First-principles data

Task: estimate the rev-vdW-DF2 result for the band of the antisymmetric Hf-O stretch of O bonded to three Hf and Mo (mixed with the Mo-O stretch of O bonded to three Hf and Mo; the highest in wavenumber of 3 such; one mode per cell) at the reacting site after the step O-MoF5* + H2O → O-MoF4(OH)* + HF (earlier: MoF6 binds at O-H and loses F as HF) on hydroxylated m-HfO2(-111) with 2.3 terminal and 2.3 bridging OH groups per nm² (1.3 nm² supercell) (remark: such values missed their lab check in r2SCAN+rVV10; other bonds also changed, which the equation doesn't show; the product may have lower forms; less sure, as it couples to atoms that were held).
Answer: harmonic wavenumber 554 cm-1

Task: estimate the HSE06-D3(BJ)//r²SCAN+rVV10 result for the reaction O-Co(C5H5)* + NH3 → O-Co(NH2)* + CpH (co-reactant's ligand exchange; following O-H* + CoCp2 → O-Co(C5H5)* + CpH; the grafted Co is bonded to one O and one OH of the surface) on silanol-terminated SiO2(101) in the α-cristobalite structure, αOH = 4.9 OH/nm² (single silanols only) (surface cell area 1.63 nm²) (remark: not checked against measurements; its electronic state is in doubt; the reference surface isn't in its lowest form).
Answer: adsorption energy before reaction (negative if bound) -1.24 eV, reaction energy (from the separated reactants to the separated products) 0.90 eV, reaction energy (from the separated reactants to the separated products, at the best site found) 0.42 eV and reaction energy (from the separated reactants to the adsorbed products, before desorption) 0.34 eV